Simulation summary

formula, symmetry, system, theory, volume [Å^3/atom]
Cu2Au2NaP4, "P-3m1, no. 164", -, LDA, 18.3
Zn7HgSe4S4, "Pm, no. 6", +2% biaxial strain in the (001) plane, Stillinger-Weber (force field), 22.6